Simulation summary

* anatase titanium dioxide (I4$_{1}$/amd, no. 141), N$_{\mathrm{O}}$, charge 0, spin 1/2, about C2v symmetry, nucleus: Ti with 5 O at 1.92 to 2.00 Å and 1 N at 1.98 Å, 1.98 Å from the atom with the most spin, mean of 2 alike: r2SCAN on HSE06 geometries (remark: this charge is never the stable one; in a test radical the isotropic part was over 25% off the all-electron value) A$_{iso}$(⁴⁷Ti) 6.50 MHz, A$_{dip}$(⁴⁷Ti) (A∥ = A$_{iso}$ + 2A_dip) 0.20 MHz